{"compound": "AlIn3Ge4O14", "space_group": "R-3m", "method": "LAK", "electron effective mass [electron masses]": 0.26}